{"compound": "HCOO adsorbed on Ru(10-15) precovered with 0.6 cymene per nm²", "system": "1.69 nm² cell, cymene: p-cymene", "method": "RPBE//rev-vdW-DF2", "remark": "the same calculation in rev-vdW-DF2 missed its lab check on clean surfaces; the search may have missed a lower arrangement of the layer; the clean surface's cell may differ in width", "ΔE_ads relative to the clean surface (positive = weaker adsorption) [eV]": 0.17}